Calculations on the band of the symmetric C-H stretch of CH3 bonded to N (4 modes per cell) at the reacting site after the step Hf-O-H* + SiH(NMe2)3 → Hf-O-SiH(NMe2)2* + HNMe2 (earlier: HfCl4 binds at O-H and loses Cl as HCl, then H2O replaces the grafted group's Cl with OH, releasing HCl (three times)) on α-cristobalite SiO2(101) with a single-silanol density of 4.9 nm⁻² (1.6 nm² cell) with r2SCAN+rVV10 (remark: the product may have lower forms) yield an average bond length for the stretching mode of 1.098 angstrom and an axial component of the bond's Cartesian interatomic force constant of 28.4 eV/Å².